First-principles data

| formula | space group | system | method | remark | result |
|---|---|---|---|---|---|
| monoclinic hafnium(IV) oxide | - | Sn_Hf–Ca_Hf, charge -1, spin 1/2, about C1 symmetry, nucleus: O with 3 Hf at 2.05 to 2.13 Å, 4.93 Å from the atom with the most spin | hybrid DFT (HSE06) | this charge is never the stable one | a_iso(¹⁷O) -3.12 MHz; axial component of the ¹⁷O hyperfine tensor, (A∥ − A_iso)/2 -2.92 MHz; spin density integrated over the atom's Voronoi cell 0.016 electrons; p-orbital spin population in the atom's PAW sphere 0.014 electrons |
| anatase titanium(IV) oxide | - | Co_Ti defect, charge +1, spin 1, about Cs symmetry, nucleus: O with 3 Ti at 1.92 to 1.99 Å, 4.22 Å from the atom with the most spin, mean of 2 alike | r2SCAN on HSE06 geometries | a lower, rearranged state exists; in a test radical the isotropic part was over 25% off the all-electron value | a_iso(¹⁷O) -3.39 MHz; axial component of the ¹⁷O hyperfine tensor, (A∥ − A_iso)/2 -2.59 MHz |
| rutile tin(IV) oxide | - | Ta_Sn–Al_Sn, charge +1, spin 1/2, about Cs symmetry, nucleus: O with 1 Al at 2.03 Å and 2 Sn at 2.21 to 2.25 Å, with the most spin | hybrid DFT (HSE06) | - | a_iso(¹⁷O) -53.6 MHz; axial component of the ¹⁷O hyperfine tensor, (A∥ − A_iso)/2 -129 MHz; ¹⁷O NQCC -13.0 MHz; η_Q 0.10; spin density integrated over the atom's Voronoi cell 0.874 electrons; atomic s spin population ρ_s (PAW sphere) 0.013 electrons |
| hafnium zirconate | Pc | Si_Hf–N_O, polar orthorhombic phase, Hf and Zr in alternate (001) planes, charge +2, spin 1/2, on the O site with 2 Hf and 2 Zr at a mean 2.19 Å, about C1 symmetry, nucleus: O with 1 Si at 1.64 Å, 1 Hf at 2.16 Å and 1 Zr at 2.41 Å, 2.54 Å from the atom with the most spin | PBEsol on HSE06 geometries | - | a_iso(¹⁷O) -4.24 MHz; axial component of the ¹⁷O hyperfine tensor, (A∥ − A_iso)/2 -3.28 MHz; ¹⁷O NQCC -3.60 MHz; spin density integrated over the atom's Voronoi cell 0.019 electrons |
| m-zirconium(IV) oxide | - | Fᵢ–Nb_Zr, charge -1, spin 1/2, about C1 symmetry, nucleus: O with 3 Zr at 2.16 to 2.26 Å and 1 Nb at 2.19 Å, 2.19 Å from the atom with the most spin | hybrid DFT (HSE06) | - | a_iso(¹⁷O) 0.68 MHz; axial component of the ¹⁷O hyperfine tensor, (A∥ − A_iso)/2 -3.66 MHz; ¹⁷O NQCC -0.90 MHz; η_Q 0.75; spin density integrated over the atom's Voronoi cell 0.035 electrons; p-orbital spin population in the atom's PAW sphere 0.008 electrons |
| beta-gallium sesquioxide | - | Zn_Ga–Mg_Ga, charge 0, spin 1, on the Ga site with 4 O at a mean 1.84 Å and the Ga site with 6 O at a mean 2.00 Å, about C1 symmetry, nucleus: O with 1 Ga at 1.89 Å, 1 Zn at 1.98 Å and 1 Mg at 2.07 Å, with the most spin | r2SCAN on HSE06 geometries | the ground state is unsure; in a test radical the isotropic part was over 25% off the all-electron value | a_iso(¹⁷O) -48.5 MHz; axial component of the ¹⁷O hyperfine tensor, (A∥ − A_iso)/2 -54.4 MHz |
| alpha-aluminum(III) oxide | R3̄c | Zr_Al–Ca_Al, charge +2, spin 1, about C1 symmetry, nucleus: O with 3 Al at 1.87 to 1.94 Å, 1 O at 2.13 Å and 1 Ca at 2.14 Å, 2.13 Å from the atom with the most spin | PBEsol on HSE06 geometries | - | a_iso(¹⁷O) -22.3 MHz; axial component of the ¹⁷O hyperfine tensor, (A∥ − A_iso)/2 -29.9 MHz; ¹⁷O NQCC -5.06 MHz; spin density integrated over the atom's Voronoi cell 0.371 electrons |
| B1 magnesium monoxide | - | Sc_Mg–Sc_Mg, charge 0, spin 1, about D2h symmetry, nucleus: O with 6 Mg at 2.08 to 2.11 Å, 4.67 Å from the atom with the most spin, mean of 4 alike | PBEsol on HSE06 geometries | - | a_iso(¹⁷O) -1.44 MHz; axial component of the ¹⁷O hyperfine tensor, (A∥ − A_iso)/2 -0.12 MHz; ¹⁷O NQCC 0.15 MHz; spin density integrated over the atom's Voronoi cell 0.001 electrons |